Computed values

We ran r2SCAN-D4/SMD//B3LYP-D4 on the aqueous cleavage of the Ge-Si bond of Ge(OSiH3)3-SiH3 (a cluster model of SiGe under its native oxide) by OH⁻ (3 further explicit waters, etchant at 1 mol/L, associative path) (remark: this method missed its lab check; in ωB97M-V/SMD it lies below a neighboring minimum, so is no barrier from that side) and found that its relative Gibbs energy of TS1 (Ge-O bond forming and H transfer, 25 °C, separated reactants taken as zero) is 28.5 kJ mol⁻¹.
We ran r2SCAN-D4/SMD//B3LYP-D4 on the aqueous oxidation of the Ge-H bond of Ge(GeH3)2F-H (a cluster model of germanium) by peracetic acid (3 further explicit waters, etchant at 1 mol/L, multistep oxidation) (remark: this method missed its lab check; no saddle was found, so a constrained structure stands in for it) and found that its Gibbs energy of activation Δ‡G for TS1 measured from the isolated reactants (formation of the Ge-O bond, 25 °C) is 30.4 kJ mol⁻¹.